Calculated properties

* CoNi (R-3m), (0001) surface: DFT (r2SCAN) energy of carbon adsorption with the regularized-restored SCAN (r²SCAN) functional 2.291 eV, r2SCAN-calculated adsorption energy E_ads for CH3 0.30 eV, atomic carbon adsorption energy minus CH3 adsorption energy from the r²SCAN meta-GGA 1.99 eV